Simulation summary

With r2SCAN+rVV10, we obtain for one Cd atom on free-standing monolayer 1H-WS2 with two neighbouring S vacancies in the upper face (where it lands from below) a QTAIM charge of Cd of 0.09 e, a Hirshfeld magnetic moment of Cd of 0.00 μ_B, a total magnetic moment of 0.0 μ_B and a distance of closest approach between Cd and S atoms of 3.39 Å.